formula  symmetry  system  method  ionization potential [eV]
KLaO2  #166  (10-14) face  r2SCAN  3.73
NiHfBr6  P-31c  (0001) surface  r²SCAN+rVV10  7.11
AsIn3O7  #11  (12-1) face  r2SCAN  7.03
AsCdK  #129  (001) face  r2SCAN  1.91